{"formula": "pristine TiN(100)", "case": "surface Ti atom (bonded to 5 N, and to F of the adsorbate; 0.1 Å below the adsorbate-free surface's top heavy atom; one of 2 alike) beside intact adsorbed SiF2, surface coverage 0.86 nm⁻²", "xc": "r2SCAN ΔSCF on r2SCAN+rVV10 geometries", "remark": "its lab check passed, but had no case like this; its calibration, in a metal, may not carry over", "Ti 2p3/2 BE (vs. EF, one-point calibration to experiment) [eV]": 454.88}
{"formula": "SiH2I2 adsorbed on fluorinated bixbyite Y2O3(111), with 3.1 bridging F per nm²", "case": "coverage 0.52 per nm², reacted: split into SiH2I (on O and Y) and I (on Y), 1 I-Si bond opened", "xc": "rev-vdW-DF2//r2SCAN+rVV10", "remark": "not checked against measurements; other products may be lower", "E_ads for reactive adsorption from the gas phase (negative if exothermic) [eV]": -2.95}
{"formula": "BN (boron nitride)", "case": "B PKA, hexagonal BN structure, bonded to 3 N, 192-atom cell at 0 K, at r2SCAN+rVV10's lattice, kicked about 3° off [-1010], 3° from pointing at a bonded neighbour, on a line that passes 0.1 Å from the N atom 1.4 Å ahead", "xc": "r2SCAN molecular dynamics", "maximum PKA displacement at a recoil energy of 11.9 eV [Å]": 0.51, "maximum PKA displacement at a recoil energy of 17.2 eV [Å]": 0.57, "maximum PKA displacement at a recoil energy of 20.6 eV [Å]": 0.61, "maximum PKA displacement at a recoil energy of 24.8 eV [Å]": 0.73, "maximum PKA displacement at a recoil energy of 29.7 eV [Å]": 0.90, "maximum PKA displacement at a recoil energy of 35.7 eV [Å]": 0.92}
{"formula": "diamond-cubic Ge", "sg": "Fd-3m", "case": "C on Ge's site next to a vacancy of Ge, at the measured lattice, charge -3, spin 1/2, about Cs symmetry, nucleus: Ge with 4 Ge at 2.45 to 2.46 Å, 5.8 Å from the atom with the most spin, mean of 2 alike", "xc": "DFT-HSE06", "remark": "the isotropic part lacks core polarization", "⁷³Ge principal hyperfine coupling constant of smallest magnitude [MHz]": -0.99, "principal HFCC A(⁷³Ge), intermediate in magnitude [MHz]": -1.23, "principal component of A(⁷³Ge) with the largest absolute value [MHz]": -4.11}
{"formula": "wurtzite AlN", "sg": "P63mc", "case": "Ca on Al's site next to Ca on Al's site, charge +1, spin 3/2, about C1 symmetry, nucleus: Al with 4 N at 1.85 to 1.90 Å, 3.54 Å from the atom with the most spin", "xc": "DD-PBE0 on HSE06 geometries", "remark": "the ground state is unsure; the isotropic part lacks core polarization", "²⁷Al isotropic hyperfine coupling constant [MHz]": -9.84, "²⁷Al dipolar hyperfine coupling b (A∥ = a_iso + 2b) [MHz]": 0.27}
{"formula": "amorphous ternary oxide containing indium and gallium in a mole ratio of 3 to 1", "case": "O atom (neighbours Ga at 1.96 Å (which has 4 O), Ga at 1.97 Å (4 O), In at 2.17 Å (4 O); 2.24 Å from the defect) at an O vacancy (charge +2; the missing O was bonded to 3 In and 1 Ga; nearest metals Ga at 2.0 Å, In at 2.3 Å, In at 2.7 Å, In at 2.8 Å and In at 3.1 Å)", "xc": "r2SCAN with half a core hole", "remark": "such values missed their lab check; a learned potential made the glass", "O K-edge NEXAFS onset shift referenced to the same atom without the defect [eV]": 0.30, "O K-edge XAS spectral centroid relative to that of the same atom in the absence of the defect [eV]": 0.11}
{"formula": "sapphire (alumina)", "case": "pair made of lanthanum substituting for aluminum and an oxygen vacancy defect, net spin moment: 0 μB for charge +2, 1 μB for charge +1, metastable defect configuration for charge +1", "xc": "DFT-r2SCAN", "remark": "such energies were too low in their lab check", "vertical transition energy for radiative electron capture, initial charge state +2 [eV]": 2.18, "vertical optical transition energy for electron ionization at q = +1 [eV]": 5.02, "vertical emission energy for radiative hole capture at charge state +1 [eV]": 2.13, "optical ionization energy (vertical) for hole detrapping from charge +2 [eV]": 4.97}
{"formula": "beta-Si3N4", "sg": "P63/m", "case": "interstitial O next to interstitial O, net spin 0 μB at charge 0 and 1 μB at charge -1, in a metastable form at charge -1", "xc": "DFT-r2SCAN", "generalised configuration coordinate offset ΔQ between the 0 and -1 charge states [amu^½ Å]": 2.79, "max. atomic displacement, 0/-1 [Å]": 0.44}
{"formula": "initially bare monoclinic HfO2(-111), after adding 10.7 HF per nm²", "case": "one impact of a neutral 25 eV Ar atom, 0 K slab, normal-incidence trajectory whose line lies 1.26 Å from H 0.3 Å under the top and 1.79 Å from F 0.2 Å under the top", "xc": "PBEsol on r2SCAN geometries", "remark": "not checked against measurements; a longer run might end differently; one trajectory, not a mean", "post-impact energy of the relaxed slab and all species leaving it, kinetic energy excluded, with respect to the original slab and the isolated projectile [eV]": 3.30}
{"formula": "amorphous ternary oxide containing indium and gallium in a mole ratio of 2 to 1", "case": "Ga atom (bonded to 4 O; 3.94 Å from the defect) at an O vacancy (charge +2; the missing O was bonded to 3 In; nearest metals In at 2.3 Å, In at 2.6 Å, Ga at 2.9 Å, In at 3.3 Å and Ga at 3.4 Å)", "xc": "DFT-r2SCAN", "remark": "such values missed their lab check; a learned potential made the glass", "⁷¹Ga QCC (C_Q) [MHz]": -17.2, "asymmetry parameter of the nuclear quadrupole interaction": 0.13}
{"formula": "β-gallium oxide", "sg": "C2/m, no. 12", "case": "pair made of magnesium substituting for gallium and tin substituting for gallium, charge +1, spin 1/2, on the Ga site with 6 O at a mean 2.00 Å and the Ga site with 6 O at a mean 2.00 Å, about C1 symmetry, nucleus: Ga with 6 O at 1.93 to 2.09 Å, 2.09 Å from the atom with the most spin", "xc": "DFT-HSE06", "remark": "the isotropic part lacks core polarization", "⁶⁹Ga A-tensor eigenvalue of least magnitude [MHz]": -40.6, "⁶⁹Ga A-tensor eigenvalue of intermediate magnitude [MHz]": -41.2, "⁶⁹Ga principal hyperfine coupling constant (largest in magnitude) [MHz]": -41.9}
{"formula": "cubic indium oxide", "case": "pair made of hydrogen in an interstitial position and the oxygen self-interstitial, net spin moment: 0 μB for charge +1, 1 μB for charge 0, metastable defect configuration for charge +1", "xc": "DFT-HSE06", "remark": "a lower electronic state was found; one charge is never the lowest (negative U); one vibration describes it poorly; from an extrapolated curve; such values missed their lab check", "Huang–Rhys factor S for relaxation in charge state 0 from the geometry of charge state +1": 120}
{"formula": "aqueous conversion of [WO2(C2H3O2)(OH)(H2O)2] (distorted octahedral, singlet, ligand bound by 1 carboxyl O) to [WO2(C2H4O2)(OH)2(H2O)] (octahedral, singlet, ligand bound by 1 carboxyl O, protonated at carboxyl O)", "case": "balanced by liquid water; ligand, in any protonation state: acetate", "xc": "PBE0-D3(BJ)/SMD//B3LYP-D4 with no outer waters", "remark": "not checked against measurements", "Gibbs energy change under standard-state conditions at 25 °C [kJ mol⁻¹]": -5.4}
{"formula": "bare tetragonal SrTiO3(001), SrO-ended", "case": "ordered monolayer of the thiol C12H26S (R-SH → RS* + H*, R = dodecyl, H* on a surface anion)", "xc": "r2SCAN+rVV10 on rev-vdW-DF2 geometries", "remark": "this kind of calculation missed its lab check; at one density or more, protons moved, so the layer isn't quite the equation's product", "molecular surface concentration (3.3 or 4.95, whichever has the lower energy per molecule) [molecules/nm²]": 3.30}
{"formula": "In-Ga-Zn oxide (amorphous, 2:3:1 metal atomic ratio)", "case": "O atom (bonded to 3 In and 1 Ga; to 2 In, 1 Ga and 1 Zn without the defect; 3.73 Å from the defect) at interstitial H (charge -1; as a hydroxyl; nearest metals Ga at 2.5 Å, In at 2.6 Å, In at 2.7 Å, In at 3.0 Å and In at 3.2 Å)", "xc": "LAK on r2SCAN geometries", "remark": "such values missed their lab check; a learned potential made the glass; it may ionize in a larger cell; metals trap two of the electrons, and in HSE06 such forms are almost never as stable as charge +1", "oxygen-17 quadrupolar coupling C_Q [MHz]": 2.89}
{"formula": "glassy InGaZnO4", "case": "O atom (bonded to 1 In, 1 Ga and 1 Zn; 2.80 Å from the defect) at an O vacancy with one H 3.5 Å away (charge -1; as H on metal; the missing O was bonded to 3 In and 1 Zn; the metals nearest to the vacant site are Zn at 1.5 Å, Zn at 1.7 Å, Zn at 1.8 Å, Zn at 2.4 Å and Zn at 3.2 Å)", "xc": "LAK on r2SCAN geometries", "remark": "such values missed their lab check; a learned potential made the glass; metals trap two of the electrons, and in HSE06 such forms are almost never as stable as charge +1; includes a lasting rearrangement of the glass", "oxygen-17 quadrupolar coupling C_Q [MHz]": 4.02}